{"compound": "C28H34N4", "space_group": "P-1, #2", "method": "HSE06", "theoretical least direct gap [eV]": 3.51, "theoretical band gap with spin-orbit coupling [eV]": 3.51}
{"compound": "KNaCeSe3", "space_group": "P2_1/m, #11", "method": "r²SCAN+rVV10", "hole mass (along b) [m_e]": 1.2, "hole mass (at 2° from [101]) [m_e]": 15}
{"compound": "Sc3RuIn3Si2", "space_group": "P-62m, #189", "method": "r2SCAN", "reflectance (450 nm) [%]": 51, "reflectance (550 nm) [%]": 51, "reflectance (633 nm) [%]": 46, "reflectance (650 nm) [%]": 46}
{"compound": "HfZr2Sn4Sb2", "space_group": "C2, #5", "method": "r2SCAN", "volume [Å³/atom]": 22.6}
{"compound": "Y4SeS3", "space_group": "P63/mmc", "method": "r2SCAN", "remark": "metallic, and in good metals electrons carry most of the heat", "bulk over shear modulus": 1.95, "longitudinal sound speed [km/s]": 5.61, "transverse sound speed [km/s]": 3.10, "mean sound speed [km/s]": 3.45, "Debye temperature [K]": 367, "minimum lattice thermal conductivity [W/(m K)]": 0.84}
{"compound": "Hf3NiRu2GaAl2", "space_group": "Amm2, #38", "method": "r2SCAN", "mean Bader charge (Hf) [e]": 1.55, "mean Bader charge (Ni) [e]": -2.34, "mean Bader charge (Ru) [e]": -2.29, "mean Bader charge (Ga) [e]": -0.27, "mean Bader charge (Al) [e]": 1.28}
{"compound": "Au2ZnSn2", "space_group": "P2_1/m, #11", "method": "r2SCAN", "resistivity times mean free path along worst axis [×10⁻¹⁶ Ω m²]": 14.3}
{"compound": "IrSb2O6", "space_group": "P4_2/mnm, #136", "method": "r2SCAN", "energy of formation [eV/atom]": -1.20}